Computed values

We ran r²SCAN on Hf on Si's site in α-quartz SiO2 in P3221 (in its lowest form at each charge) (remark: not checked against measurements) and found that its lowest principal value of the elastic dipole (positive if it expands the crystal) (charge 0) is 0.5 eV, its middle principal value of the elastic dipole (positive if it expands the crystal) (charge 0) is 5.1 eV and its highest principal value of the elastic dipole (positive if it expands the crystal) (charge 0) is 9.9 eV. We ran r²SCAN on the O–O complex (O_N–O_N) in w-aluminum nitride (in its lowest form at each charge) (remark: not checked against measurements) and found that its lowest principal value of the elastic dipole (positive if it expands the crystal) (charge -2, Fermi level at the valence band top) is -1.7 eV, its middle principal value of the elastic dipole (positive if it expands the crystal) (charge -2, Fermi level at the valence band top) is 21.4 eV and its highest principal value of the elastic dipole (positive if it expands the crystal) (charge -2, Fermi level at the valence band top) is 22.9 eV. We ran RPBE on the Si–vacancy complex (Si_W–V_W) in tungsten in No. 229 (in the lowest form on its migration path) (remark: the same calculation in PBEsol missed its lab check) and found that its lowest principal value of the elastic dipole (positive if it expands the crystal) is -16.5 eV, its middle principal value of the elastic dipole (positive if it expands the crystal) is -14.7 eV and its highest principal value of the elastic dipole (positive if it expands the crystal) is -14.7 eV. We ran HSE on interstitial B in Si2N2O in Cmc21 (in the lowest form on its migration path) (remark: not checked against measurements) and found that its lowest principal value of the elastic dipole (positive if it expands the crystal) (charge -1, Fermi level at the valence band top) is 3.5 eV, its middle principal value of the elastic dipole (positive if it expands the crystal) (charge -1, Fermi level at the valence band top) is 8.6 eV and its highest principal value of the elastic dipole (positive if it expands the crystal) (charge -1, Fermi level at the valence band top) is 21.2 eV.